Simulation summary

According to r²SCAN+rVV10, (diisopropylamino)silane adsorbed on a full inhibitor layer of butanethiol (bound by BuSH → C4H9S* + ½ H2; 5.9 per nm²), less one molecule per cell, on bare Mo(110) (1.54 nm² cell) (remark: not checked against measurements) has an E_ads of the molecule (negative = bound) of -0.40 eV.
At the rev-vdW-DF2 level, the band of the Si-H stretch of SiH bonded to three Si (5 modes per cell) at the reacting site before the step Si-H* + Hf(NEtMe)4 → Si-Hf(NEtMe)3* + HNEtMe on H/Si(111) at 1 ML coverage (one H atop each surface Si) (simulation cell of 1.2 nm²) shows an ω_harm (intensity-weighted mean) of 2074 cm^-1.
At the HSE06 hybrid DFT level, V_O in a-In-Ga-Zn-O (In:Ga:Zn = 2:1:3) (Fermi level at the conduction band edge, relative to ½O2) (remark: a learned potential made the glass; not checked against measurements) shows a standard deviation across samples of the minimum formation energy plus long-range diffusion barrier, charge +2 of 0.32 eV.
According to harmonic transition-state theory on r²SCAN+rVV10//rev-vdW-DF2, the reaction Al(C2H5)2* → Al(C2H5)* + C2H5* on Al/Co-terminated CoAl(110) (remark: the same calculation in rev-vdW-DF2 missed its lab check on barriers; the slab's lower magnetic state isn't used) has a log10 of the forward rate coefficient in s⁻¹ at 200 °C of 12.3, a log10 of the forward rate coefficient in s⁻¹ at 300 °C of 12.3, a log10 of the forward rate coefficient in s⁻¹ at 400 °C of 12.3 and a log10 of the reverse rate constant in s⁻¹ at 300 °C, per site at unit coverages of 7.2.
At the ωB97M-V//ωB97X-D3(BJ) level, the unimolecular decomposition GaHFCl⁻ → F⁻ + GaHCl in vacuum (remark: not checked against measurements) shows a ΔE_diss(0 K) of 3.21 eV.
At the PBEsol + non-self-consistent spin-orbit coupling on rescaled r²SCAN geometries level, niobium metal in Im-3m (remark: not checked against measurements) shows a bulk ballistic G/A along [001] (T = 300 K) of 1.97 ×10¹⁵ S/m².
At the HSE06 on r²SCAN geometries level, an In atom (bonded to 5 O; 3.91 Å from the defect) at an O vacancy (charge +2; the missing O was bonded to 1 Ga and 2 Zn; nearest metals Zn at 2.6 Å, Zn at 2.8 Å, Zn at 2.9 Å, Ga at 2.9 Å and Ga at 3.5 Å) in InGaZnO4 with an amorphous structure (remark: such values missed their lab check, which had only other elements; a learned potential made the glass; the sign means little, as η is near 1) shows an indium-115 quadrupolar coupling C_Q of -267 MHz.
At the r²SCAN+rVV10 level, one Ru atom on free-standing monolayer 1H-WSe2 with two Se vacancies, one in each face and as close as they can be (remark: this method missed its lab check) shows an E_ads at the most favorable site, referenced to the isolated atom, positive for binding of 4.67 eV, an ETS (through-sheet penetration, free atom = 0) of -2.82 eV, a ΔE at the most stable site vs. bulk Ru of 2.00 eV, a transition-state energy of through-layer migration, bulk ruthenium as reference of 3.86 eV, an energy at the most stable site relative to an adatom on the pristine sheet of -2.49 eV and an energy at the top of the pass-through path measured from the adatom state on the pristine monolayer of -0.64 eV.
At the rev-vdW-DF2//r²SCAN+rVV10 level, adsorption system of BH3 on hydroxylated HfO2(-111) (monoclinic phase), 2.3 terminal and 2.3 bridging OH nm^-2 (associative (non-dissociative) adsorption at 0.76 nm⁻²) (remark: not checked against measurements; counts from the monomer, though the vapour can be largely dimers) shows an E_ads (negative for stable adsorption) of -1.87 eV.
According to vdW-DF2, HCl(ads) on clean Pt(111) (coverage 0.94 per nm², reacted: split into Cl (on Pt) and H (on Pt), 1 Cl-H bond opened) (remark: the same calculation in r2SCAN+rVV10 missed its lab check; other products may be lower) has a reactive adsorption energy from the gas (negative if exothermic) of -0.74 eV.
According to r²SCAN+rVV10, H2Se adsorbed on bare Cu(111) (coverage 1.14 per nm², intact) has an adsorbate net charge from Bader analysis of 0.14 e and a Φ(with adsorbate) − Φ(without adsorbate) of -0.75 eV.
At the LAK on r²SCAN geometries level, a Ga atom (neighbours O at 1.83, 1.91, 1.92, 1.99 and 2.16 Å; nearest metal Ga at 2.84 Å; 4.91 Å from the defect) at an O vacancy (charge +1; the missing O was bonded to 2 Ga and 1 Zn; nearest metals Ga at 1.4 Å, Ga at 1.8 Å, Zn at 2.6 Å, Ga at 3.5 Å and Zn at 3.6 Å) in amorphous Ga-Zn oxide (Ga:Zn = 2:1) (remark: a learned potential made the glass; this form is never the stable one in HSE06) shows a Ns↑ − Ns↓ in the atom's PAW sphere of 0.001 electrons, a p-electron spin moment of the atom within its PAW sphere of 0.001 electrons and a d-projected spin population within the atomic PAW sphere of 0.001 electrons.
According to PBEsol on rescaled r²SCAN geometries, an isolated 0.64 nm thick (100) slab of titanium mononitride in Fm-3m (3 layers of atoms, upper face decorated with ordered chlorine adatoms (5.6 nm⁻²), J ∥ [001], T = 300 K) (remark: not checked against measurements) has a conductance per unit width in the ballistic limit of 6.84 G₀/nm, a Sharvin conductance per unit cross section GSh/A of 0.840 ×10¹⁵ S/m², a per-area ballistic conductance ratio (G/A)/(G/A)_bulk of 0.742, a conductivity relative to bulk at the same constant relaxation time of 0.612 and a G_bal/G_bal,clean along the same crystal direction of 0.775.
According to HISS, As on Si's site next to a vacancy of C in 4H-SiC in P63mc (on the hexagonal site of Si and the quasi-cubic site of C, net spin 1 μB at charge 0 and 0 μB at charge -1) (remark: this method missed its lab check) has an acceptor level (0/-) above Ev of 2.82 eV and an acceptor level (0/-) below Ec of 0.86 eV.
At the r²SCAN+rVV10 level, SiH3(ads) on β-Si3N4(0001), surface termination 6.0 NH2/nm² + 6.0 NH/nm² (associative (non-dissociative) adsorption at 0.67 nm⁻²) shows a minimum non-bonding separation of adsorbate Si from surface N of 3.24 Å and a largest change in d(Si–H) from the free to the adsorbed molecule of 0.006 Å.
At the PBE0-D3(BJ)//ωB97X-D3(BJ) level, the gas-phase DEA pathway from NClBr2 to Cl plus a NBr2⁻ ion consisting of weakly bound subunits (remark: not checked against measurements) shows a thermodynamic energy threshold E_thr at 0 K of -0.76 eV.
According to CCSD(T)//PBE0-D3(BJ), the gas-phase reaction TaCl(OH)4 → TaCl(OH)3 + OH (remark: not checked against measurements) has a BDE_298 of 473.1 kJ mol⁻¹.
At the binary-encounter-Bethe (BEB) theory on Hartree-Fock orbitals with an ωB97M-V threshold level, gaseous GaMe(NMe3) (name: methyl(trimethylamine)gallium) (remark: not checked against measurements) shows a total electron-impact ionization cross section at the peak of 17.2 Å² and an electron energy at the ionization cross section maximum of 72 eV.
At the r2SCAN meta-GGA level, an Al-on-W substitution in tungstic oxide in P2_1/c (remark: this charge state isn't settled) shows a local magnetic moment on the Al atom in charge state +2, within its PAW sphere of 0.00 Bohr magnetons and a local magnetic moment on the Al atom in charge state 0, within its PAW sphere of 0.00 Bohr magnetons.
According to optB86b-vdW on r²SCAN geometries, Co migration by the vacancy mechanism in Zr in P63/mmc (on Zr's site, paired with a vacancy of Zr) (remark: the same calculation in r2SCAN missed its lab check on differences between solutes; a lower path may be missing) has a diffusion activation energy at the equilibrium vacancy concentration of 2.72 eV and a diffusion activation energy at constant vacancy concentration of 0.55 eV.
At the PBEsol + Boltzmann transport with a constant mean free path level, Zr2Ni2In in P4/mbm (r2SCAN structure) (remark: the same calculation in r2SCAN missed its lab check; so anisotropic that a polycrystal's value can lie far from the mean) shows a normal Hall coefficient at 295 K (low field along a, negative for n-type conduction) of 0.853 ×10⁻¹⁰ m³/C, a normal Hall coefficient at 295 K in a weak magnetic field parallel to c (negative for n-type conduction) of 7.84 ×10⁻¹⁰ m³/C and an ordinary Hall effect (OHE) coefficient averaged over orientations at 295 K (weak field, negative for electrons) of 3.18 ×10⁻¹⁰ m³/C.
According to B3LYP-D4/C-PCM, the third transition state in the aqueous cleavage of the Si-Si bond of Si(GeH3)2(OH)-SiH3 (a cluster model of SiGe) by HF2⁻ (3 further explicit waters, etchant at 1 mol/L, associative path; at this point: H transfer) (remark: the vibrations don't confirm a saddle) has a length of the Si–Si bond to the leaving group of 4.325 Å.
At the r²SCAN+rVV10 level, polar orthorhombic (Pca21) Hf0.5Zr0.5O2 with Sr on 3.12% of the cation sites and compensating vacancies on 1.56% of the O sites (stress-free, one quasi-random Zr16Hf15SrO63 cell, lowest unconstrained path found for polarization reversal in 32 formula units) (remark: not checked against measurements) shows an energy barrier for polarization reversal of 45.4 meV per formula unit.
According to RPBE, a Fe-on-Si substitution in nickel monosilicide in Pnma (remark: not checked against measurements) has a defect formation energy relative to the lowest-energy Fe site at the Ni-rich limit where a native defect becomes spontaneous of 0.32 eV, a defect formation energy relative to the lowest-energy Fe site at the Si-rich limit where a native defect becomes spontaneous of 4.06 eV and a defect formation energy relative to the lowest-energy Fe site, with chemical potentials halfway between their extremes of 2.19 eV.
According to DFT (PBEsol), Hf0.5Zr0.5O2 in the tetragonal P42/nmc structure with Tb replacing 12.5% of the cations, charge-balanced by vacancies on 3.12% of the O sites (unstressed, disorder represented by a single Hf14Zr14Tb4O62 quasirandom cell) (remark: the same calculation in r2SCAN+rVV10 missed its lab check; the tetragonal cell is distorted, and is tetragonal only on average; nearer to cubic than to tetragonal) has a direction-averaged clamped-strain static permittivity of 32.0, a minimum principal value of the static relative permittivity tensor at fixed strain of 27.0, an intermediate principal static dielectric constant (strain-clamped) of 33.4 and a greatest principal value of the static relative permittivity tensor at zero strain change of 35.7.
At the B3LYP-D4/C-PCM with no outer waters level, [Al(C5H7O2)(H2O)4]²⁺ in aqueous solution (octahedral, singlet, ligand bound by 2 carbonyl O; ligand, in any protonation state: acetylacetonate) shows a shortest bond length from Al to the ligand's carbonyl O of 1.836 Å, a longest bond length from Al to the ligand's carbonyl O of 1.844 Å, a minimum Al–O(H2O) bond distance of 1.916 Å and a greatest aluminum–oxygen bond length to an aqua ligand of 1.946 Å.
At the ωB97M-V//ωB97X-D3(BJ) level, the gas-phase dissociative electron attachment e⁻ + GaMe2(OSiH3) → GaMe2 + SiH3O⁻ (remark: not checked against measurements) shows a thermodynamic energy threshold E_thr at 0 K of 1.71 eV.
At the RPBE on rescaled rev-vdW-DF2 geometries level, one titanium atom incorporated on the silicon sublattice of ScSi at 2.1 Å below the scandium-terminated (010) face (axes c < a < b, Ti relaxes off the site) (remark: the same calculation in rev-vdW-DF2 missed its lab check on pure metals; a host atom moved far off its site) shows a substitutional energy of Ti at the Si site (μ_Ti and μ_Si from the pure solids) of 2.77 eV.
According to RPBE on r²SCAN geometries, AlTiN2 in I4_1/amd (chemically ordered alloy) has a ΔEf of -1.14 eV/atom.
According to HSE06 hybrid DFT, a defect pair of a F-on-O substitution and the Si vacancy in sinoite (disilicon dinitride oxide) (ground-state structure at each charge state q) (remark: the supercell may bias an open shell's anisotropy; not checked against measurements) has a minimum principal component of the elastic dipole tensor, charge state -2, Fermi level at the valence band maximum (positive for expansion) of 3.3 eV, an elastic dipole P_mid (intermediate eigenvalue, positive for outward expansion of the crystal), charge -2, EF = VBM of 8.3 eV and a highest elastic dipole principal value for the defect with charge -2, Fermi level at the top of the valence band (expansion positive) of 12.2 eV.
According to r2SCAN meta-GGA, an O atom (bonded to 1 Si at 1.66 Å and 2 Mo at 2.11 to 2.29 Å; 1.7 Å into the amorphous SiO2 from the electrode's outer plane) in a stack of metal-insulator-metal stack (amorphous SiO2, Mo(110) electrodes, O excess of 1.8 atoms/nm²) (remark: one small model of the interface; the stack has a lower, rebuilt form) has a Bader partial charge q of oxygen (ground state) of -1.45 e and an occupancy gain of the atom carrying the core hole (states within about ±1 eV of EF) of -0.03.
According to harmonic transition-state theory on RPBE//rev-vdW-DF2, the reaction H2O* → OH* + H* on Ru(10-15) precovered with 1.8 acac per nm² (1.69 nm² cell, acac: acetylacetonate) (remark: the barrier may be far too high, as the path may not begin at the reactant's lowest pose; any barrier to entering the layer is left out) has a log10(reaction probability per collision from the gas) at 300 °C, site blocking by the layer ignored of -6.4.